Computed values

crystal  symmetry  system  method  remark  result
Rh3 W1  P6$_{3}$/mmc  Zr$_{\mathrm{W}}$, substitution level 1/6  r²SCAN+SOC  doubtful: the average over energy may be far from the value at the Fermi level itself, and can even change the other way  density of electronic states g(E) within roughly 0.4 eV on either side of the Fermi level 0.658 states/eV per atom
As3 La2 Ni1 Rh4  C222  Ge$_{\mathrm{As}}$ (4-fold site), substitution level 1/9  r2SCAN meta-GGA  -  ΔE$_{sub}$ 0.60 eV
Ba1 O6 Ru2  Pbam  (100)-oriented surface, thickness t = 9.0 Å  HSE06 hybrid DFT  doubtful: it includes the strain energy of another functional's geometry  surface energy 0.63 J m⁻²
Ag1 Mg1 Y1  P$\bar{6}$2m  -  LAK  -  density of electronic states g(E) within roughly 0.4 eV on either side of the Fermi level 0.779 states/eV per atom
S2 Sb1  C2/m  -  rev-vdW-DF2  -  computed electronic band gap 0.93 eV
Hf3VZn8  Cm  Ga substituting for Zn (site 2 of 4), 1 in 24  BEEF-vdW  doubtful: it includes the strain energy of another functional's geometry  ΔE$_{sub}$ -0.36 eV
C1 Ga1 Hf3  Cmcm  Mn$_{\mathrm{Hf}}$ (14-fold site), 8.33% Mn substitution  rMS-RPBEl  doubtful: the run may have ended in a false, metastable or unconverged electronic or spin state  density of electronic states g(E) within roughly 0.4 eV on either side of the Fermi level 0.619 states/eV per atom; spin polarisation near the Fermi level -0.91 %; cell spin magnetic moment 0.419 Bohr magnetons; maximum spin magnetic moment on a single atom 0.272 Bohr magnetons
Ba2HfSe4  P21/m  -  HSE06 hybrid DFT  -  average distance from Ba to its 6 nearest neighbors 3.376 angstrom